Calculated properties

## Mg₂Rh (space group Cmcm)
WC results
DOS within ~0.2 eV of E_F: 0.284 states/eV per atom

## Fe₂InNb(110) surface (space group Fm3̄m), 8.6 Å film
DFT-PBEsol results
DOS within ~0.2 eV of E_F: 0.962 states/eV per atom
spin polarisation of the electronic states near the Fermi level: -49.43 %
largest single-site spin moment (m_max): 1.958 μ_B

## Ti4Mo3, (10-11) film, about 11 Å thick ({433} on the underlying cubic axes), with Hf for the outermost Ti
hybrid DFT (HSE06) results
DOS within ~0.2 eV of E_F: 0.882 states/eV per atom

## Fe₅Si (space group P4/mmm)
DFT (LDA) results
DOS within ~0.2 eV of E_F: 0.770 states/eV per atom
spin polarisation of the electronic states near the Fermi level: -51.93 %
largest single-site spin moment (m_max): 2.601 μ_B